Computed values

Q: What does RPBE at r²SCAN's lattice give for a nearest-neighbor H_i–O_i pair in monoclinic HfO2 [P21/c] (defect charge +1, O site with CN = 3, C1 point symmetry)?
A: The bond length r(H–O) in the defect centre is 0.981 angstrom, the H···O distance from the defect H atom to the nearest acceptor it points toward is 1.888 angstrom and the length of the defect's O-O bond is 1.506 angstrom.